We ran rev-vdW-DF2 on the reaction Ru(CH2CHCHCH2)(PhEt)* → Ru(cyclo[C(CHCH3)CHCHCHCHCH])(CH2CHCHCH2)* + H* on Ru(0001) precovered with 7.5 H per nm² (1.59 nm² cell, PhEt: ethylbenzene) (remark: this method missed its lab check on clean surfaces' barriers) and found that its activation energy (Ea) relative to the adsorbed reactant state is 0.38 eV, its saddle-point energy with respect to the gaseous reactant is -2.76 eV and its change in transition-state energy from the clean surface, with both energies relative to the gas is 0.16 eV.

When the reaction MoO(Cp)* → MoO* + (Cp)* on Mo(321) is calculated with optB88-vdW//rev-vdW-DF2 (remark: the same calculation in rev-vdW-DF2 missed its lab check), the activation energy (Ea) relative to the adsorbed reactant state is 0.42 eV.

We ran rev-vdW-DF2 on CHCHO(ads) → C2H2(ads) + O(ads) on the Rh(211) surface (remark: this method missed its lab check) and found that its activation energy (Ea) relative to the adsorbed reactant state is 0.65 eV.